DFT results

| crystal | symmetry | system | theory | work function [eV] | expt. |
|---|---|---|---|---|---|
| orthorhombic platinum silicide | - | (001) slab, 8.9-Å-thick slab | BLYP | 4.35 | PtSi (Pnma): work function = 5.4 eV (300 K) |
| manganese cobalt boride MnCoB2 | Pmn2_1 | (100) slab, 6.0-Å-thick slab | PBE | 4.88 | - |
| ordered W0.5Mo0.5N | P3m1 | (11-20) slab, 8.7-Å-thick slab | PBEsol | 4.24 | - |
| OsSbSe | P2_1/c | (001) slab, 5.9-Å-thick slab | PBEsol | 4.65 | - |